First-principles data

At the r2SCAN+rVV10 level, the reaction Al-O-H* + SiH(NMe2)3 → Al-O-SiH(NMe2)2* + HNMe2 (next cycle's ligand exchange; following O-H* + AlMe3 → O-AlMe2* + CH4 and then O-AlMe2* + H2O → O-AlMe(OH)* + CH4 and then O-AlMe(OH)* + H2O → O-Al(OH)2* + CH4; the grafted Al is bonded to one O and one OH of the surface) on low-cristobalite SiO2(101) carrying 4.9 single (Q³) SiOH groups per 100 Å² (1.63 nm² cell) (remark: this method missed its lab check on barriers; the saddle covers only part of the step; the starting surface has a lower form) shows a barrier height ΔE‡ referenced to the adsorbed reactant state of 0.81 eV, a ΔE‡ relative to separated reactants of -0.30 eV, a back-reaction barrier from the surface-bound products of 1.12 eV and an overall barrier Eb (biggest climb from any state to a downstream state, up to and including desorption) of 0.81 eV.
According to HSE06-D3(BJ)//r2SCAN+rVV10, the reaction Ge-H* + SiH(NMe2)3 → Ge-SiH(NMe2)2* + HNMe2 (ligand exchange on a hydrogen-ended surface) on Ge(100) (2×1) surface with two H per dimer, one on each dimer atom (1.28 nm² cell) (remark: not checked against measurements) has a forward reaction barrier from the adsorbed state of 0.74 eV, an apparent activation energy (TS relative to the separated reactants) of 0.04 eV and a reverse barrier height with respect to the products in their adsorbed state of 0.23 eV.
At the PBE0-D3(BJ) on r2SCAN+rVV10 geometries level, the reaction Ge-Ge + NH3 → Ge-NH2 + H-Ge of one molecule with one Ge-Ge bond in GeSe in the amorphous state (at one 2.6 Å bond picked as typical, with the attacked Ge bonded to 3 Se and 1 Ge, and the leaving Ge to 2 Se and 1 Ge at angles of 94° and 103° to the bond) (remark: barely checked against measurements; a learned potential made the glass; other bonds change too; probably about 0.2 eV too low, to judge by coupled cluster on molecules; includes the molecule's move from another atom, where it may react more easily; the attacked bond doesn't fully break) shows a barrier to reaction from the molecule's energetically most favourable state beside the bond of 2.02 eV.
At the rev-vdW-DF2//r2SCAN+rVV10 level, the etch step (*N)SiF3 + Cl2(g) → *NCl + SiClF3(g) (Cl2 breaking the last Si-N back bond; once the site has reacted with 2 HF; the site also has a dative bond) on NH2/NH-terminated β-Si3N4(0001) (6.0 NH2/nm², 6.0 NH/nm²) (1.50 nm² cell) (remark: r2SCAN+rVV10 missed its lab check on barriers; a higher saddle may lie on the way; a lower path may exist; other bonds change too; the reference surface relaxed to a lower form) shows a ΔE‡ relative to the adsorbed reactants of 1.07 eV, an E(TS) − E(separated reactants) of 0.70 eV and a max(E_later − E_earlier) over all pairs of states on the reaction pathway, desorption included of 1.07 eV.
At the RPBE//r2SCAN+rVV10 level, the reaction Si-H* + Sb(NMe2)3 → Si-Sb(NMe2)2* + HNMe2 (ligand exchange on a hydrogen-ended surface) on Si(100) (2×1) surface with two H per dimer, one on each dimer atom (1.18 nm² cell) (remark: not checked against measurements) shows a forward reaction barrier from the adsorbed state of 0.56 eV, an apparent activation energy (TS relative to the separated reactants) of 1.16 eV and a reverse barrier height with respect to the products in their adsorbed state of 0.44 eV.
According to HSE06-D3(BJ)//r2SCAN+rVV10, the ligand transfer F* + Si(CH3)3(NMe2) → NMe2* + SiF(CH3)3, which hands NMe2 to a top Al atom (originally bonded to 2 O and 2 F) on fluorinated α-Al2O3(0001), with 10.2 F per nm² (1.37 nm² cell) (remark: r2SCAN+rVV10 missed its lab check on barriers; the starting site has a lower form) has an intrinsic barrier from the adsorbed state of 1.22 eV, an energy of the transition state relative to the isolated reactants of -0.36 eV, an energy barrier of the back reaction from the adsorbed products of 0.25 eV and a largest cumulative energy rise from any state to a later one on the reaction and desorption pathway of 1.23 eV.
At the RPBE//r2SCAN+rVV10 level, the reaction SiH2Cl2 → SiH2Cl* + Cl* (dissociative adsorption) on adsorbate-free Al(111) (1.10 nm² cell) (remark: r2SCAN+rVV10 missed its lab check on barriers; a higher saddle may lie on the way; a lower path may exist) shows a forward reaction barrier from the adsorbed state of 0.94 eV, an apparent activation energy (TS relative to the separated reactants) of 0.97 eV, a ΔE‡_rev of 0.96 eV and an effective energy barrier (largest climb from any state to any later state on the path) of 0.97 eV.
At the r2SCAN+rVV10 level, the etch step (*Ge)2(*GeH)Si(OH) + H2O(g) + H2O(g) → (*Ge)2Si(OH)2 + *GeH2 + H2O(g) (H2O breaking the Si-Ge dimer bond, with a second H2O as the proton's relay) on Si0.5Ge0.5(100), with OH on each dimer's Si and H on its Ge, on alternate sides of the row (at the Si that starts bonded to O at 1.66, Ge at 2.39, Ge at 2.39 and Ge at 2.46 Å, whose 2.46 Å bond breaks, 1.22 nm² cell) (remark: this method missed its lab check on barriers; a higher saddle may lie on the way; one random arrangement of the alloy) shows a ΔE‡ relative to the adsorbed reactants of 1.07 eV, an E(TS) − E(separated reactants) of -0.28 eV and an energy barrier for the back reaction from the adsorbed product complex of 1.07 eV.